DFT results

Compound, Space group, System, Functional, Remark, Defect formation energy [eV]
Ag₆AlIn, No. 148, "neutral indium vacancy (V_In), 32-atom cell, chemical potentials of the pure elements", r²SCAN, doubtful, 1.2
PtS₄Se₃Y₈, No. 166, "neutral yttrium vacancy (V_Y) (next to 3 S and 3 Se), 64-atom cell, chemical potentials of the pure elements", r²SCAN+SOC, doubtful: it includes the strain energy of another functional's geometry, 1.4
Al₄As₃Ga₂N₃, No. 156, "neutral gallium vacancy (V_Ga) (4-fold site), 36-atom cell, chemical potentials of the pure elements", r²SCAN, -, 0.6
Fe2Pd9Ni, P4/mmm, "neutral Fe vacancy, 48-atom cell, from the pure elements", SevenNet-l3i5 (machine-learned potential), -, 1.2
MoPd₄, No. 87, "neutral molybdenum-on-palladium antisite defect (Mo_Pd), 30-atom host supercell, Mo-rich regime", HSE06, doubtful: it includes the strain energy of another functional's geometry, 0.4
BaFeSi₃, No. 107, "neutral iron vacancy (V_Fe), 25-atom cell, chemical potentials of the pure elements", HSE06, doubtful: it includes the strain energy of another functional's geometry, -2.7
Mg2YPd4Sn, R-3m, "neutral Y vacancy, 32-atom cell, from the pure elements", r²SCAN, -, 3.1
La₂RuZn₃, No. 166, "neutral zinc-on-lanthanum antisite defect (Zn_La), 24-atom cell, chemical potentials of the pure elements", vdW-DF-cx, doubtful: it includes the strain energy of another functional's geometry, 0.9
Au₂BiIn, No. 6, "neutral interstitial gold (Auᵢ), 24-atom cell, chemical potentials of the pure elements", r²SCAN, -, 0.7
Ca₃LaNi₈, No. 160, "neutral nickel vacancy (V_Ni) (site 2 of 4), 36-atom cell, chemical potentials of the pure elements", LDA, doubtful: it includes the strain energy of another functional's geometry, 1.6
AlMg₅Sc₆, No. 65, "neutral scandium vacancy (V_Sc) (next to 1 Al, 7 Mg and 6 Sc), 36-atom cell, chemical potentials of the pure elements", LDA, doubtful: it includes the strain energy of another functional's geometry, 1.4
SrCa3Zn, Cm, "neutral Ca vacancy (site 3 of 6), 30-atom cell, from the pure elements", PET-OMAD-S (machine-learned potential), -, 0.8
CrPd₁₄V, No. 123, "neutral palladium vacancy (Vac_Pd) (site 2 of 5), 32-atom cell, chemical potentials of the pure elements", PET-OMat-S (machine-learned potential), -, 1.2
cadmium sulphide, No. 160, "neutral sulfur vacancy (V_S) (site 4 of 4), 32-atom host supercell, Cd-rich regime", LDA, -, 1.7
Al₄Ru₅Ta, No. 2, "neutral aluminum-on-ruthenium antisite defect (Al_Ru) (next to 6 Al, 6 Ru and 2 Ta), 30-atom cell, chemical potentials of the pure elements", mBEEF, doubtful: it includes the strain energy of another functional's geometry, 0.6
CoGe₄Mo, No. 26, "neutral molybdenum vacancy (V_Mo), 24-atom cell, chemical potentials of the pure elements", MACE-MPA-0 (machine-learned potential), -, 1.1
Al₃C₃Lu, No. 194, "neutral aluminum vacancy (V_Al) (3-fold site), 56-atom cell, chemical potentials of the pure elements", optB88-vdW, doubtful: it includes the strain energy of another functional's geometry, 5.2
CoFeNiPt, No. 119, "neutral cobalt vacancy (V_Co), 32-atom cell, chemical potentials of the pure elements", r²SCAN, -, 1.4
Ta2W4Mo, R-3m, "neutral H interstitial, 28-atom cell, from the pure elements", HSE06, doubtful: it includes the strain energy of another functional's geometry, 0.1
CuMgPd₂, No. 123, "neutral palladium vacancy (V_Pd), 32-atom cell, chemical potentials of the pure elements", PBEsol, -, 1.5
Ge₄Rh₆Zr, No. 187, "neutral zirconium-on-germanium antisite defect (Zr_Ge) (9-fold site), 33-atom cell, chemical potentials of the pure elements", PET-OMat-S (machine-learned potential), -, 0.7
CoNi3Cu4, P4mm, "neutral Ni-on-Co antisite, 32-atom cell, from the pure elements", r²SCAN+rVV10, doubtful: it includes the strain energy of another functional's geometry, -0.1
V2ZnN, P63/mmc, "neutral V vacancy, 32-atom cell, from the pure elements", PBEsol, -, 2.3
Bi₂OSr₄, No. 11, "neutral interstitial bismuth (Biᵢ), 28-atom cell, chemical potentials of the pure elements", SevenNet-l3i5+D3(BJ) (machine-learned potential), doubtful: it relaxed to a cell whose proportions differ from the given one's by over 8%, 0.1
Sr2TiPbO6, P21/c, "neutral O vacancy (site 1 of 3), 40-atom cell, from the pure elements", r²SCAN+rVV10, -, 2.6
MnPd₁₄Ti, No. 123, "neutral palladium vacancy (V_Pd) (site 2 of 5), 32-atom cell, chemical potentials of the pure elements", r²SCAN, -, 1.3
CaLa₃Pt₂, No. 26, "neutral calcium-on-platinum antisite defect (Ca_Pt) (next to 2 Ca and 5 La), 24-atom cell, chemical potentials of the pure elements", r²SCAN, -, 4.6
Mo₃S₃Se₂Te, No. 1, "neutral oxygen at an interstitial site (Oᵢ), 36-atom cell, chemical potentials of the pure elements", r²SCAN+rVV10, doubtful: it includes the strain energy of another functional's geometry, 1.1
MoN, P63/mmc, "neutral N vacancy, 32-atom cell, N-rich", r²SCAN, -, 1.6
NbSi₄Ti, No. 12, "neutral titanium vacancy (V_Ti), 36-atom cell, chemical potentials of the pure elements", BEEF-vdW, doubtful: it includes the strain energy of another functional's geometry, 2.1
MnPd₁₄W, No. 123, "neutral tungsten-on-palladium antisite defect (W_Pd) (site 3 of 5), 32-atom cell, chemical potentials of the pure elements", PBEsol, -, -0.5
Cu₂O₅Ru, No. 12, "neutral copper vacancy (V_Cu) (5-fold site), 32-atom cell, chemical potentials of the pure elements", SevenNet-0 (machine-learned potential), -, 1.1